[ωB97M-V/SMD//B3LYP-D4] Int2 of Si-O bond breaking in Si(OH)3-OSi(OSiH3)3 by HF/H3O⁺ in aqueous solution (cluster model of SiO2), 3 further explicit waters, etchant at 1 mol/L, its parts already together, associative path; at this point: adduct: Si-O WBO (bond to leaving group) = 0.38, intrinsic atomic orbital partial charge on the central silicon atom = 1.93 e, partial charge on the leaving oxygen from intrinsic atomic orbital analysis = -0.86 e, Si–F Wiberg index for the newly created bond = 0.53
[ωB97M-V/SMD//B3LYP-D4] second intermediate in Si–O bond cleavage of Si(OH)3-OSi(OH)3 (SiO2 cluster model) by HF in water, 4 further explicit waters, etchant at 1 mol/L, associative path; at this point: adduct: Si-O WBO (bond to leaving group) = 0.38, intrinsic atomic orbital partial charge on the central silicon atom = 1.93 e, partial charge on the leaving oxygen from intrinsic atomic orbital analysis = -0.86 e, Si–F Wiberg index for the newly created bond = 0.53
[ωB97M-V/SMD//B3LYP-D4] the fourth intermediate in the aqueous cleavage of the Si-O bond of SiF3-OSi(OH)3 (a cluster model of SiO2) by H3PO4, 4 further explicit waters, etchant at 1 mol/L, associative path; at this point: adduct: Si-O WBO (bond to leaving group) = 0.32, intrinsic atomic orbital partial charge on the central silicon atom = 1.96 e, partial charge on the leaving oxygen from intrinsic atomic orbital analysis = -0.84 e
[ωB97M-V/SMD//B3LYP-D4] the second transition state in the aqueous cleavage of the Si-O bond of Si(OH)2-O in the ring Si(OH)2O(SiH2O)2 (a cluster model of strained SiO2) by HO2⁻ (keeping its O-O bond), 3 further explicit waters, etchant at 1 mol/L, associative path; at this point: Si-O breaks: Si-O WBO (bond to leaving group) = 0.23, intrinsic atomic orbital partial charge on the central silicon atom = 1.89 e, partial charge on the leaving oxygen from intrinsic atomic orbital analysis = -1.06 e
[ωB97M-V/SMD//B3LYP-D4] second intermediate in the aqueous cleavage of the Si-O bond of Si(OH)F2-OSiH3 (a cluster model of SiO2) by water, 2 further explicit waters, in pure water, associative path; at this point: adduct: Si-O WBO (bond to leaving group) = 0.40, intrinsic atomic orbital partial charge on the central silicon atom = 1.98 e, partial charge on the leaving oxygen from intrinsic atomic orbital analysis = -0.85 e
[ωB97M-V/SMD//B3LYP-D4] first transition state in the aqueous cleavage of the Si-O bond of Si(OH)F2-OH by water, 3 further explicit waters, in pure water, associative path; at this point: Si-O forms (remark: the vibrations don't confirm a saddle): Wiberg index of the developing Si···O bond = 0.18
[ωB97M-V/SMD//B3LYP-D4] third transition state in the aqueous cleavage of the Si-O bond of Si(OSiH3)(OH)F-OSiH3 (a cluster model of SiO2) by HF2⁻ with NH4⁺, 3 further explicit waters, etchant at 1 mol/L, its parts already together, associative path; at this point: Si-O breaks: Si-O WBO (bond to leaving group) = 0.21, intrinsic atomic orbital partial charge on the central silicon atom = 2.00 e, partial charge on the leaving oxygen from intrinsic atomic orbital analysis = -0.89 e
[ωB97M-V/SMD//B3LYP-D4] third transition state in the aqueous cleavage of the Si-O bond of Si(CH2OH)(OH)2-OSiH3 (a cluster model of a low-k film or a silane's monolayer) by HF with H3O⁺, 3 further explicit waters, etchant at 1 mol/L, its parts already together, associative path; at this point: Si-O breaks: Si-O WBO (bond to leaving group) = 0.15, intrinsic atomic orbital partial charge on the central silicon atom = 1.85 e, partial charge on the leaving oxygen from intrinsic atomic orbital analysis = -0.89 e
[ωB97M-V/SMD//B3LYP-D4] the transition state in the aqueous cleavage of the Si-O bond of Si(C(CH3)3)(CH3)2-OSiH3 (a cluster model of a silylated oxide or low-k film) by HF with H3O⁺, 3 further explicit waters, etchant at 1 mol/L, its parts already together, direct path with no adduct; at this point: Si-F forms, Si-O breaks and 3 H transfers: Si-O WBO (bond to leaving group) = 0.41, intrinsic atomic orbital partial charge on the central silicon atom = 1.48 e, partial charge on the leaving oxygen from intrinsic atomic orbital analysis = -0.84 e, Wiberg index of the developing Si···F bond = 0.21
[ωB97M-V/SMD//B3LYP-D4] second transition state in the aqueous cleavage of the Si-O bond of Si(OH)3-OAs(OH)2 (a cluster model of arsenic-doped oxide) by HF with HCl, 3 further explicit waters, etchant at 1 mol/L, its parts already together, associative path; at this point: H transfer: Si-O WBO (bond to leaving group) = 0.60, intrinsic atomic orbital partial charge on the central silicon atom = 1.92 e, partial charge on the leaving oxygen from intrinsic atomic orbital analysis = -0.87 e
[ωB97M-V/SMD//B3LYP-D4] transition state in the aqueous cleavage of the Si-O bond of Si(SiH3)3-OH (a cluster model of silicon) by water (helped by H3PO4), 3 further explicit waters, etchant at 1 mol/L, direct path with no adduct; at this point: Si-O forms, Si-O breaks and 2 H transfers: Si-O WBO (bond to leaving group) = 0.51, intrinsic atomic orbital partial charge on the central silicon atom = 0.42 e, partial charge on the leaving oxygen from intrinsic atomic orbital analysis = -0.74 e, Wiberg index of the developing Si···O bond = 0.16
[ωB97M-V/SMD//B3LYP-D4] the intermediate in the aqueous cleavage of the Si-O bond of Si(CH3)(OH)2-OSiH3 (a cluster model of a low-k organosilicate) by H3PO4, 4 further explicit waters, etchant at 1 mol/L, associative path; at this point: adduct: Si-O WBO (bond to leaving group) = 0.59, intrinsic atomic orbital partial charge on the central silicon atom = 1.78 e, partial charge on the leaving oxygen from intrinsic atomic orbital analysis = -1.04 e
[ωB97M-V/SMD//B3LYP-D4] the intermediate in the aqueous cleavage of the Si-O bond of Si(OH)2F-OSiH3 (a cluster model of SiO2) by F⁻, 1 further explicit water, etchant at 1 mol/L, associative path; at this point: adduct: Si-O WBO (bond to leaving group) = 0.63, intrinsic atomic orbital partial charge on the central silicon atom = 1.95 e, partial charge on the leaving oxygen from intrinsic atomic orbital analysis = -1.01 e
[ωB97M-V/SMD//B3LYP-D4] first TS of HF2⁻ cleaving the Si–O bond of Si(OSiH3)2(OH)–OH, a SiO2 cluster, with NH4⁺ present, in aqueous solution, 3 further explicit waters, etchant at 1 mol/L, its parts already together, associative path; at this point: Si-F forms: Si-O WBO (bond to leaving group) = 0.70, intrinsic atomic orbital partial charge on the central silicon atom = 1.89 e, partial charge on the leaving oxygen from intrinsic atomic orbital analysis = -0.87 e, Wiberg index of the developing Si···F bond = 0.24
[ωB97M-V/SMD//B3LYP-D4] transition state in the aqueous cleavage of the Si-O bond of Si(C(CH3)3)(CH3)2-OSiH3 (a cluster model of a silylated oxide or low-k film) by HF, 3 further explicit waters, etchant at 1 mol/L, direct path with no adduct; at this point: Si-F forms, Si-O breaks and 4 H transfers: Si-O WBO (bond to leaving group) = 0.42, intrinsic atomic orbital partial charge on the central silicon atom = 1.49 e, partial charge on the leaving oxygen from intrinsic atomic orbital analysis = -1.00 e, Wiberg index of the developing Si···F bond = 0.36
[ωB97M-V/SMD//B3LYP-D4] first intermediate in the aqueous cleavage of the Si-O bond of Si(OH)-O at a corner of the cube Si8O12, whose other corners bear H (a cluster model of SiO2) by acid hydrolysis with H3O⁺, 3 further explicit waters, etchant at 1 mol/L, associative path; at this point: adduct: Si-O WBO (bond to leaving group) = 0.70, intrinsic atomic orbital partial charge on the central silicon atom = 1.92 e, partial charge on the leaving oxygen from intrinsic atomic orbital analysis = -1.00 e